First-principles data

## hexagonal Ru$_{2}$CoCu intermetallic [P$\bar{6}$m2], (11$\bar{2}$0) facet, 7.8 Å film
PET-OMat-S (machine-learned potential) results
surface energy per unit area: 2.42 J/m²

## monoclinic barium scandium gold sulfide BaScAuS$_{3}$ [P2$_{1}$/m], (010) facet, 9.8 Å film
HSE06 results
surface energy per unit area: 0.41 J/m²

## tetragonal Ca$_{2}$MgAu intermetallic [P4/mmm], (110) facet, 10.2 Å film
PET-OMAD-S (machine-learned potential) results
surface energy per unit area: 0.57 J/m²

## tetragonal Ag$_{2}$CdSiS$_{4}$ [I$\bar{4}$2m], (100) facet, 13.8 Å film
r²SCAN+SOC results
remark: doubtful: it includes the strain energy of another functional's geometry
surface energy per unit area: 0.73 J/m²

## RbAuS2 [P4/mbm], (100) surface, 15.3 Å film
optB88-vdW results
remark: doubtful: it includes the strain energy of another functional's geometry
surface energy per unit area: 0.36 J/m²

## MgLaSi2 [I41/amd], (110) surface, 7.6 Å film
r²SCAN+SOC results
remark: doubtful: it includes the strain energy of another functional's geometry
surface energy per unit area: 1.07 J/m²

## tetragonal manganese palladium phosphide MnPdP [P4/nmm], (100) facet, 5.4 Å film
PBEsol results
surface energy per unit area: 1.78 J/m²

## rhombohedral Mg$_{2}$LaAu$_{4}$Zn intermetallic [R$\bar{3}$m], (10$\bar{1}$0) facet, 3.9 Å film
HSE06 results
remark: doubtful: it includes the strain energy of another functional's geometry
surface energy per unit area: 0.96 J/m²

## hexagonal YCuPb intermetallic [P6$_{3}$mc], (10$\bar{1}$0) facet, 15.8 Å film
r²SCAN+rVV10 results
remark: doubtful: it includes the strain energy of another functional's geometry
surface energy per unit area: 1.61 J/m²

## Hf4SbAsP2 [P-6m2], (11-20) surface, 3.7 Å film
HSE06 results
remark: doubtful: it includes the strain energy of another functional's geometry
surface energy per unit area: 1.22 J/m²

## half-Heusler LiZnAs [F-43m], (110) surface, 4.2 Å film
r²SCAN results
surface energy per unit area: 0.51 J/m²

## Ba2InO3Cl [P4/nmm], (100) surface, 8.4 Å film
PBEsol results
surface energy per unit area: 0.69 J/m²